| formula | symmetry | method | calculated smallest direct gap [eV] | median energy of the optical transitions [eV] |
|---|---|---|---|---|
| Al4CaBaSe4Te4 | C222 | evGW0@r2SCAN | 3.950 | 6.686 |